Simulation summary

PBE0-D3(BJ)/SMD//B3LYP-D4 run on the aqueous cleavage of the Si-C bond of SiF3-CH3 (a cluster model of a low-k organosilicate) by NH2O⁻, 3 further explicit waters, etchant at 1 mol/L, associative path (remark: this method missed its lab check) finished: ΔG‡(25 °C, largest rise from reactants or any earlier minimum) = 131.6 kJ mol⁻¹, common logarithm of the transition-state theory (TST) rate per bond per second in 1 molar etchant at 25 °C = -10.3
transition-state theory on optB88-vdW//r2SCAN+rVV10 run on bare TiN(100), reaction Ru(EtCp)(dmpd) → Ru(dmpd)* + EtCp* (Ru(EtCp)(dmpd) = (2,4-dimethylpentadienyl)(ethylcyclopentadienyl)ruthenium) at a full inhibitor layer of butanethiol (bound by BuSH → C4H9S* + ½ H2; 5.6 per nm²), less one molecule per cell,, 1.78 nm² cell, gas at 10 Pa (remark: not checked against measurements; from a constrained structure, not a true saddle; its electronic state is in doubt; the final products' energy is unknown; the reference layer relaxed to a lower form; with estimated vibrations) finished: log10 of the site-normalised net rate (s⁻¹) at 150 °C, parallel reactions not considered = -69.0, log10 of the site-normalised net rate (s⁻¹) at 250 °C, parallel reactions not considered = -56.1, log10 of the site-normalised net rate (s⁻¹) at 350 °C, parallel reactions not considered = -47.2
PBEsol (partly with r2SCAN force constants) + T-matrix and Boltzmann transport run on zinc-blende GeSi, point defect Hf_Si, modeled as ordered, uncharged defects at 1E20/cm³ (remark: the same calculation in r2SCAN missed its lab check; from a small supercell, whose images affect the defect strongly; the real, disordered material conducts heat much less well) finished: lattice thermal conductivity suppression (1 − κL/κL,0) at room temperature = 74 %, extra thermal resistivity at room temperature = 27 m K/kW
PBEsol run on Heusler Cu2HfAl (Fm-3m, no. 225) finished: length of lattice vector a = 6.1376 Å [expt.: a = 6.172 Å (L2_1 (Heusler))]
ωB97M-V//ωB97X-D3(BJ) run on gaseous TiMeCl3, name: trichloro(methyl)titanium finished: Ti 3d weight in the excess-electron MO of the relaxed anion = 78 %, Cl 3p weight in the excess-electron MO of the relaxed anion = 13 %, portion of the geometry-optimised anion's extra-electron orbital falling outside the shells occupied in the free atoms = 8 %, root-mean-square (RMS) radius of the orbital occupied by the extra electron in the geometry-optimized anion = 1.2 Å
r2SCAN molecular dynamics run on clean (100) surface of tungsten, one impact of a neutral 15 eV He atom, projectile launched perpendicular to the surface, aimed to miss top-layer tungsten by 0.90 Å and tungsten 1.5 Å deep by 1.31 Å, 0 K substrate, depths taken from the highest host atom, negative above it (remark: one trajectory, not a mean) finished: slab kinetic energy at 0.5 fs = 0.00 eV, slab kinetic energy at 2.9 fs = 0.00 eV, slab kinetic energy at 5.3 fs = 0.00 eV, slab kinetic energy at 7.8 fs = 0.00 eV, slab kinetic energy at 10.6 fs = 0.06 eV, slab kinetic energy at 11.2 fs = 0.12 eV
r2SCAN+rVV10//rev-vdW-DF2 run on Al(Me-amd) adsorbed on Al/Co-terminated CoAl(110), Me-amd: N,N'-dimethylacetamidinate (remark: the same calculation in rev-vdW-DF2 missed its lab check; the slab's lower magnetic state isn't used) finished: formation energy relative to Al(s), CH4(g), NH3(g) and H2(g) = 2.09 eV
r2SCAN run on amorphous In-Ga-Zn oxide (In:Ga:Zn = 1:2:1), In atom (bonded to 5 O; 3.37 Å from the defect) at interstitial H (charge -1; as a hydroxyl; nearest metals Ga at 2.4 Å, In at 2.5 Å, Ga at 3.0 Å, In at 3.3 Å and Ga at 3.3 Å) (remark: not checked against measurements; a learned potential made the glass; metals trap two of the electrons, and in HSE06 such forms are almost never as stable as charge +1; includes a lasting rearrangement of the glass; without the cell's charged background, about 0.2 eV higher per unit of positive charge; with the core hole its sign may differ) finished: initial-state contribution to the In 1s binding energy shift from the average over In atoms in the defect-free film = -0.11 eV, initial-state In 1s core-level shift (CLS) from the same atom's binding energy in the pristine structure = 0.06 eV